DFT results

Q: What does DFT (PBEsol) give for an iron-on-cobalt substitution (Fe$_{\mathrm{Co}}$) in cubic Laves phase TiCo$_2$ (1-in-16 replacement) (remark: doubtful)?
A: The cell spin magnetic moment is 1.21 μB.

Q: What does DFT (r2SCAN) give for a nitrogen-on-oxygen substitution (N$_{\mathrm{O}}$) (site 3 of 9) in K$_3$TaNb$_2$O$_9$ (space group Pm, monoclinic) (1-in-18 replacement)?
A: The cell spin magnetic moment is 1 μB and the maximum local spin moment is 0.675 μB.

Q: What does DFT (r2SCAN) give for a cobalt-on-zinc substitution (Co$_{\mathrm{Zn}}$) in zinc telluride (space group P6$_4$22, hexagonal) (1-in-12 replacement)?
A: The cell spin magnetic moment is 3 μB and the maximum local spin moment is 2.384 μB.

Task: estimate the DFT (r2SCAN) result for a cadmium-on-lithium substitution (Cd$_{\mathrm{Li}}$) (site 2 of 2) in Li$_2$CaPbCl$_6$ (space group R3, rhombohedral) (1-in-8 replacement).
Answer: cell spin magnetic moment 1 μB and maximum local spin moment 0.234 μB

Q: What does N12 give for a chromium-on-magnesium substitution (Cr$_{\mathrm{Mg}}$) in magnesium metasilicate post-perovskite (1-in-12 replacement)?
A: The cell spin magnetic moment is 4 μB and the maximum local spin moment is 3.576 μB.

Task: estimate the vdW-DF-cx result for a phosphorus-on-selenium substitution (P$_{\mathrm{Se}}$) (site 1 of 3) in ZrSn$_4$S$_7$Se$_3$ (space group P3m1, trigonal) (1-in-9 replacement) (remark: doubtful: the moment doesn't fit the electron count, so bands are partly filled on this k-mesh).
Answer: cell spin magnetic moment 0.563 μB and maximum local spin moment 0.090 μB

Q: What does TASK give for Cd substituting for Al in GdAlO3 perovskite (space group Pnma) (25% Cd)?
A: The cell spin magnetic moment is 29 μB and the maximum local spin moment is 6.748 μB.

Task: estimate the BLYP result for a chlorine-on-oxygen substitution (Cl$_{\mathrm{O}}$) (site 1 of 3) in La$_2$HfO$_5$ (space group C2/c, monoclinic) (10% Cl substitution).
Answer: cell spin magnetic moment 1 μB and maximum local spin moment 0.222 μB